Computed values

At the DD-RSH-CAM level, a chromium-on-barium substitution (CrBa) in rhombohedral BaTiO3 (remark: a further charge may be stable; this method missed its lab check) shows a max. stable charge state q of 3 e and a lowest stable charge state of 0.00 e. At the HSE06 level, a zinc-on-silicon substitution (ZnSi) in 4H-SiC (lattice site of multiplicity 2 and Wyckoff letter b, bonded to 4 C, bond lengths averaging 1.89 Å) (remark: a charge may not be stable) shows a max. stable charge state q of 1 e and a lowest stable charge state of -2 e. According to DD-RSH-CAM, an yttrium-on-tungsten substitution (YW) in 2H-WS2 (remark: this method missed its lab check) has a max. stable charge state q of 0.00 e. According to DD-RSH-CAM, B on Sn's site in α-SnO in P4/nmm (remark: this method missed its lab check) has a max. stable charge state q of 1 e and a lowest stable charge state of 0.00 e. According to DD-RSH-CAM, a palladium-on-aluminum substitution (PdAl) in α-Al2O3 in #167 has a max. stable charge state q of 1 e and a lowest stable charge state of -3 e. At the HSE06 level, an interstitial iron atom (Fe_i) in zinc-blende AlP (remark: a lower state may be missing; this method missed its lab check) shows a max. stable charge state q of 2 e and a lowest stable charge state of 0.00 e. According to dielectric-dependent range-separated hybrid r²SCAN, P on S's site beside a vacancy of S across the layer in free-standing monolayer 2H-MoS2 has an upper limit of the stable charge-state range of 1 e and a most negative stable charge state of -1 e. According to HSE06, interstitial P in HfZrO4 in Cmmm (remark: a lower state may be missing; a further charge may be stable; this method missed its lab check) has a max. stable charge state q of 5 e and a lowest stable charge state of -5 e. According to HSE06, a rhenium-on-gallium substitution (ReGa) in β-Ga2O3 in #12 (4i Wyckoff site, 6 O neighbours, mean distance 2.00 Å) (remark: the carriers may be the host's own; a charge may not be stable; a further charge may be stable) has a max. stable charge state q of 4 e. According to HSE06, a tin-on-indium substitution (SnIn) in Al1 As4 In3 in #215 (chemically ordered alloy) (remark: this method missed its lab check) has a max. stable charge state q of 1 e and a lowest stable charge state of 0.00 e. At the DD-RSH-CAM level, a tin-on-lead substitution (SnPb) in antiferroelectric PbZrO3 (at the 4g position with 4 O nearest neighbors at 2.50 Å on average) shows a max. stable charge state q of 2 e. According to DD-RSH-CAM, Ga on Sb's site in orthorhombic Sb2Se3 in Pnma (on the 4c site with 5 Se neighbours at a mean 2.84 Å) (remark: a further charge may be stable; a charge may not be stable) has a max. stable charge state q of 0.00 e. At the HSE06 level, a vacancy on an outer site of N in free-standing monolayer WSi2N4 shows an upper limit of the stable charge-state range of 1 e and a most negative stable charge state of -1 e. At the r²SCAN+rVV10 with HSE06 band edges level, an interstitial chromium atom (Cr_i) in trigonal Te (remark: a lower state may be missing; a further charge may be stable; a charge may not be stable; this method missed its lab check) shows a max. stable charge state q of 2 e. At the HSE06 level, interstitial Ta in ZnTe in F-43m (remark: a lower state may be missing; this method missed its lab check) shows a max. stable charge state q of 2 e and a lowest stable charge state of 0.00 e. At the dielectric-dependent range-separated hybrid r²SCAN level, N_S point defect in 1L Janus MoSSe (2H), free-standing shows an upper limit of the stable charge-state range of 1 e and a most negative stable charge state of -1 e. At the DD-RSH-CAM level, a zirconium-on-yttrium substitution (ZrY) in Al3 N4 Y1 in #8 (chemically ordered alloy) (remark: a lower state may be missing; a further charge may be stable; this method missed its lab check) shows a max. stable charge state q of 1 e and a lowest stable charge state of 0.00 e. According to HSE06, Sn on As's site in CuAu-ordered GaAlAs2 in P-4m2 (an ordered alloy) (remark: a lower state may be missing; a further charge may be stable; not checked against measurements) has a max. stable charge state q of 0.00 e and a lowest stable charge state of -1 e. At the DD-RSH-CAM level, interstitial C in cristobalite-like GeSe2 in I-42d (remark: a lower state may be missing; a further charge may be stable; this method missed its lab check) shows a max. stable charge state q of 2 e and a lowest stable charge state of -2 e. According to r²SCAN+rVV10 with HSE06 band edges, a lanthanum-on-hafnium substitution (LaHf) in CdI2-type HfS2 (remark: a charge may not be stable; a further charge may be stable; this method missed its lab check) has a max. stable charge state q of 3 e and a lowest stable charge state of -1 e. At the HSE06 level, Rh on Zn's site in ZnInGaO4 in R3m (remark: a further charge may be stable) shows a max. stable charge state q of 3 e and a lowest stable charge state of 0.00 e. According to HSE06, C on Se's site in free-standing monolayer 1T-ZrSe2 has an upper limit of the stable charge-state range of 2 e and a most negative stable charge state of -2 e. According to HSE06, a fluorine-on-selenium substitution (FSe) in As2 Se3 in #12 (4i Wyckoff site, 3 As neighbours, mean distance 2.64 Å) (remark: this method missed its lab check) has a max. stable charge state q of 1 e and a lowest stable charge state of -1 e. According to DD-RSH-CAM, a boron-on-magnesium substitution (BMg) in rutile MgF2 (remark: a further charge may be stable; this method missed its lab check) has a max. stable charge state q of 1 e and a lowest stable charge state of -1 e.